Computed values

[r²SCAN] Ti6WAl5 in Cmmm, (010) slab, 6.2 Å thick: surface energy = 1.91 J/m2
[PET-MAD-S 1.6 (machine-learned potential)] Ca4ZnAl in P4/mmm, Al_Ca^0 center (4-fold site), 24-atom supercell, referenced to the pure elements: defect formation energy = -0.14 eV
[r²SCAN] Zr4NiC3 in P63/mmc: lattice constant a = 3.341 Å, lattice constant c = 23.50 Å
[PET-OMat-S (machine-learned potential)] EuCd2Sb2 in P-3m1, (0001) slab, 7.4 Å thick: surface energy = 0.31 J/m2
[GGA-PBEsol] CuHfNS in R-3m, (11-20) slab, 5.4 Å thick: electron affinity = 4.30 eV
[BEEF-vdW] ordered Ta2Ge0.5Si0.5 in P4/mcc, (101) slab, 5.9 Å thick: work function = 4.15 eV
[LDA] SnSi5C2Ge4 in P3m1: density of states within about 0.4 eV of the Fermi level = 0.100 states/eV per atom
[HSE03] Ga6Sn in P4/nbm, (101) surface, 9.4 Å film (remark: doubtful: it includes the strain energy of another functional's geometry): surface energy = 0.51 J/m2
[r²SCAN] TiV3In2 in Amm2: energy of formation = -0.01 eV/atom
[HSE] Cs2PbSbH in P21/m, (010) slab, 9.3 Å thick: calculated smallest direct gap = 0.451 eV
[GGA-PBEsol] Ir2Si in Pnma, (001) surface, 11.5 Å film: density of states within about 0.2 eV of the Fermi level = 0.634 states/eV per atom
[HSE03] Co2PtTe6 in P-31m, (11-20) slab, 6.7 Å thick (remark: doubtful): density of states within about 0.2 eV of the Fermi level = 0.383 states/eV per atom
[r²SCAN] IrNi5 in Cm, (010) slab, 6.4 Å thick: density of states within about 0.2 eV of the Fermi level = 0.989 states/eV per atom, spin polarisation near the Fermi level = -69.60 %, largest spin moment on one atom = 0.965 μB
[PET-OMat-S (machine-learned potential)] RhCo2Ni9 in P4/mmm, neutral Ni vacancy (site 2 of 4), 48-atom cell, from the pure elements: defect formation energy = 1.66 eV
[MACE-MPA-0 (machine-learned potential)] LaTiO3 in R-3c, V_O^0 center, 30-atom supercell, referenced to the pure elements: defect formation energy = 5.72 eV
[r2SCAN+rVV10] In7P6Sb in Cm, Pb substituting for In (site 5 of 7), 1 in 21 (remark: doubtful): net spin moment of the cell = 0.250 μB, largest spin moment on one atom = 0.049 μB